Simulation summary

| compound | space group | case | theory | result | observed |
|---|---|---|---|---|---|
| rhombohedral Hg3CdSe2Te2 | #160 | - | DFT (PBEsol) | softest optical mode frequency at q = 0 (negative if unstable) 17.10 cm⁻¹ | - |
| orthorhombic ZnSnAsSb | #24 | - | PET-OMAD-S (machine-learned potential) | softest optical mode frequency at q = 0 (negative if unstable) 49.48 cm⁻¹; mean phonon thermal conductivity κph at a temperature of 300 K 7.249 W/m-K; orientation-averaged phonon thermal conductivity at room temperature for isotopically pure material 7.365 W/m-K | - |
| In4Al2PSb5 | P3m1 | +3% biaxial strain in the (0001) plane, other dimensions held | DFT (r2SCAN) | softest optical mode frequency at q = 0 (negative if unstable) 26.14 cm⁻¹ | - |
| tetragonal Zn2SiO4 | #121 | under 6 GPa | DFT (PBEsol) | softest optical mode frequency at q = 0 (negative if unstable) 143.0 cm⁻¹; mean phonon thermal conductivity κph at a temperature of 300 K 14.36 W/m-K; in-plane (⊥ c) lattice thermal conductivity at room temperature 11.97 W/m-K; c-axis κ_lat at room temperature 19.14 W/m-K; orientation-averaged phonon thermal conductivity at room temperature for isotopically pure material 14.90 W/m-K | - |
| orthorhombic Y2NiSi | #38 | with the lattice vectors of Y2IrSi | DFT (PBEsol) | softest optical mode frequency at q = 0 (negative if unstable) 112.0 cm⁻¹ | - |
| tetragonal Ti2NbSi2 | #127 | - | DFT (r2SCAN) | softest optical mode frequency at q = 0 (negative if unstable) 121.9 cm⁻¹ | - |
| Bi2Te3-type In2Te3 | R-3m | +2.4% uniaxial strain along [0001] | r2SCAN+D3(BJ) | softest optical mode frequency at q = 0 (negative if unstable) -50.57 cm⁻¹ | - |
| ZrO2 | P42/nmc | +4.5% shear strain between [100] and [001] | DFT (r2SCAN) | softest optical mode frequency at q = 0 (negative if unstable) 109.0 cm⁻¹; ε∞ (isotropic average) 5.056; static refractive index n(0) averaged over directions 2.249 | ZrO2 (tetragonal, P42/nmc): refractive index = 2.05 (film, visible region, approximate); unstrained ZrO2 (tetragonal, P42/nmc): electronic permittivity = 4.9 (average over directions) |
| GaIn3As4 | P2/m | at 1.5 GPa | DFT (PBEsol) | softest optical mode frequency at q = 0 (negative if unstable) 26.69 cm⁻¹ | - |
| monoclinic GaAl2As2Sb | #8 | - | PET-OMat-S (machine-learned potential) | softest optical mode frequency at q = 0 (negative if unstable) 69.52 cm⁻¹; mean phonon thermal conductivity κph at a temperature of 300 K 24.54 W/m-K; orientation-averaged phonon thermal conductivity at room temperature for isotopically pure material 24.90 W/m-K | - |
| TiRuFeGe | F-43m | - | PET-OMat-S (machine-learned potential) | softest optical mode frequency at q = 0 (negative if unstable) 215.2 cm⁻¹ | - |
| tetragonal Ca2La4Sn2AsN | #139 | - | HISS | softest optical mode frequency at q = 0 (negative if unstable) -38.06 cm⁻¹ | - |
| HfPd2P2 | P-3m1 | - | PET-OMat-S (machine-learned potential) | softest optical mode frequency at q = 0 (negative if unstable) 112.3 cm⁻¹ | - |
| tetragonal LaPtSi | #109 | -1% (001) biaxial strain | hybrid DFT (HSE06) | softest optical mode frequency at q = 0 (negative if unstable) 68.53 cm⁻¹ | - |
| ScCoC2 | Amm2 | - | DFT (PBEsol) | softest optical mode frequency at q = 0 (negative if unstable) 223.9 cm⁻¹; electron-phonon interaction constant lambda 0.285; electronic mean free path at room temperature 5.948 nm | - |
| cubic Ti2GaAl | #225 | - | DFT (PBEsol) | softest optical mode frequency at q = 0 (negative if unstable) 187.9 cm⁻¹ | - |
| VPt3 | Pm-3m | -1.5% uniaxial strain along [001] | hybrid DFT (HSE06) | softest optical mode frequency at q = 0 (negative if unstable) 121.1 cm⁻¹ | - |
| rhombohedral Ta2Nb3W | #166 | - | DFT (r2SCAN) | softest optical mode frequency at q = 0 (negative if unstable) 116.5 cm⁻¹ | - |
| Ag2CdZrO4 | I-4 | - | DFT (PBEsol) | softest optical mode frequency at q = 0 (negative if unstable) -28.21 cm⁻¹ | - |
| corundum-type In2O3 | R-3c | -0.75% biaxial strain in the (11-20) plane | DFT (PBEsol) | softest optical mode frequency at q = 0 (negative if unstable) 122.9 cm⁻¹ | - |
| rhombohedral Pb8SSe3Te4 | #166 | - | DFT (r2SCAN) | softest optical mode frequency at q = 0 (negative if unstable) -28.20 cm⁻¹ | - |
| tetragonal TiTa2Mo3 | #123 | - | DFT (r2SCAN) | softest optical mode frequency at q = 0 (negative if unstable) 57.87 cm⁻¹ | - |
| 2H-WS2 | #194 | [0001], [1-100] shear strain component = +4.5% | rev-vdW-DF2 | softest optical mode frequency at q = 0 (negative if unstable) 20.36 cm⁻¹ | - |
| tetragonal ZrAl2Si | #139 | - | SevenNet-l3i5 (machine-learned potential) | softest optical mode frequency at q = 0 (negative if unstable) -94.06 cm⁻¹ | - |